Calculated properties

triclinic Ag2HgSnS2TeSe in P1, no. 1 by r²SCANh (remark: doubtful: it includes the strain energy of another functional's geometry) → energy relative to the composition-weighted average of Ag2HgSnS2Se2 and Ag2HgSnS2Te2 in their C2 forms 2.209 meV per atom